formula, case, method, remark, result
"a-InGaZnO4 (low density, 4.75 g/cc)", "O atom (bonded to 1 In, 1 Ga and 1 Zn; 2.69 Å from the defect) at interstitial H (charge -1; as a hydroxyl; nearest metals Zn at 2.4 Å, Zn at 2.4 Å, Zn at 2.5 Å, Zn at 2.5 Å and Ga at 2.6 Å)", r2SCAN meta-GGA, "such values missed their lab check; a learned potential made the glass; it may ionize in a larger cell; metals trap two of the electrons, and in HSE06 such forms are almost never as stable as charge +1", C_Q (e²qQ/h) of ¹⁷O 3.73 MHz; electric-field-gradient (EFG) asymmetry η 0.76
amorphous oxide with a metal composition of In:Ga:Zn = 2:1:1, "O atom (bonded to 2 Ga and 1 Zn at 1.84 to 2.02 Å), defect-free, quenched sample 4", r2SCAN with semicore states, such values missed their lab check; a learned potential made the glass, C_Q (e²qQ/h) of ¹⁷O 5.29 MHz
a-InZnO (In:Zn = 5:1), "O atom (bonded to 3 In; 3.63 Å from the defect) at an O vacancy (charge 0; the missing O was bonded to 3 In and 1 Zn; nearest metals In at 1.8 Å, Zn at 2.4 Å, In at 2.6 Å, In at 2.7 Å and In at 3.0 Å)", r2SCAN meta-GGA, such values missed their lab check; a learned potential made the glass; it may ionize in a larger cell, C_Q (e²qQ/h) of ¹⁷O 5.00 MHz; electric-field-gradient (EFG) asymmetry η 0.49
a-Ga2O3, "O atom (bonded to 3 Ga; 3.11 Å from the defect) at an O vacancy holding two H (charge +2; as one H on metal and a hydroxyl; the missing O was bonded to 3 Ga; nearest metals Ga at 1.8 Å, Ga at 1.9 Å, Ga at 2.4 Å, Ga at 3.1 Å and Ga at 3.5 Å)", LAK on r2SCAN geometries, such values missed their lab check; a learned potential made the glass, C_Q (e²qQ/h) of ¹⁷O 5.94 MHz
amorphous In-Ga-Zn oxide (In:Ga:Zn = 1:1:4), "O atom (bonded to 1 Ga and 2 Zn; 2.79 Å from the defect) at interstitial H (charge -1; as H on metal; nearest metals In at 1.8 Å, Ga at 2.4 Å, Zn at 2.6 Å, Zn at 2.7 Å and Ga at 3.3 Å)", LAK on r2SCAN geometries, such values missed their lab check; a learned potential made the glass; usually not the lowest form at this charge, C_Q (e²qQ/h) of ¹⁷O 4.24 MHz
a-InGaO (In:Ga = 1:1), "O atom (bonded to 3 In and 1 Ga; 3.75 Å from the defect) at interstitial H (charge -1; as a hydroxyl; nearest metals Ga at 2.4 Å, In at 2.6 Å, Ga at 2.9 Å, Ga at 3.0 Å and Ga at 3.1 Å)", LAK on r2SCAN geometries, "such values missed their lab check; a learned potential made the glass; metals trap two of the electrons, and in HSE06 such forms are almost never as stable as charge +1; includes a lasting rearrangement of the glass", C_Q (e²qQ/h) of ¹⁷O -2.01 MHz
amorphous oxide with a metal composition of In:Ga:Zn = 1:4:1, "O atom (bonded to 2 In and 1 Ga at 1.85 to 2.14 Å), defect-free, quenched sample 2", HSE06 on r2SCAN geometries, such values missed their lab check; a learned potential made the glass, C_Q (e²qQ/h) of ¹⁷O 5.55 MHz
amorphous oxide with a metal composition of In:Ga:Zn = 2:3:1, "O atom (bonded to 1 In and 2 Ga; to 1 In and 3 Ga without the defect; 3.27 Å from the defect) at interstitial H (charge +1; as a hydroxyl; nearest metals Ga at 2.6 Å, Zn at 2.6 Å, Ga at 2.6 Å, Ga at 2.9 Å and Ga at 3.3 Å)", HSE06 on r2SCAN geometries, such values missed their lab check; a learned potential made the glass, C_Q (e²qQ/h) of ¹⁷O 5.05 MHz
a-InGaO (In:Ga = 3:1), "O atom (bonded to 3 In and 1 Ga; to 2 In and 1 Ga without the defect; 3.02 Å from the defect) at an O vacancy holding one H (charge -1; as H on metal; the missing O was bonded to 3 In and 1 Ga; nearest metals In at 2.1 Å, Ga at 2.2 Å, In at 2.5 Å, In at 2.7 Å and In at 3.7 Å)", LAK on r2SCAN geometries, "such values missed their lab check; a learned potential made the glass; it may ionize in a larger cell; metals trap two of the electrons, and in HSE06 such forms are almost never as stable as charge +1", C_Q (e²qQ/h) of ¹⁷O -3.75 MHz
amorphous oxide with a metal composition of In:Ga:Zn = 1:3:6, "O atom (bonded to 1 In, 1 Ga and 2 Zn; 3.79 Å from the defect) at interstitial H (charge -1; as H on metal; nearest metals Ga at 1.7 Å, Zn at 1.8 Å, Ga at 2.2 Å, Ga at 2.6 Å and In at 3.5 Å)", LAK on r2SCAN geometries, such values missed their lab check; a learned potential made the glass; usually not the lowest form at this charge, C_Q (e²qQ/h) of ¹⁷O 1.69 MHz
a-InZnO (In:Zn = 1:5), "O atom (bonded to 2 In and 2 Zn; 3.02 Å from the defect) at an O vacancy holding two H (charge 0; as two H on metals; the missing O was bonded to 3 In; nearest metals In at 2.0 Å, In at 2.3 Å, In at 2.8 Å, Zn at 3.5 Å and Zn at 3.6 Å)", LAK on r2SCAN geometries, such values missed their lab check; a learned potential made the glass, C_Q (e²qQ/h) of ¹⁷O -2.79 MHz
amorphous oxide with a metal composition of In:Ga:Zn = 1:3:2, "O atom (bonded to 1 In, 1 Ga and 1 Zn; 2.87 Å from the defect) at interstitial H (charge +1; as a hydroxyl; nearest metals Ga at 2.5 Å, Ga at 2.6 Å, In at 2.9 Å, In at 3.3 Å and Zn at 3.5 Å)", HSE06 on r2SCAN geometries, such values missed their lab check; a learned potential made the glass, C_Q (e²qQ/h) of ¹⁷O 5.68 MHz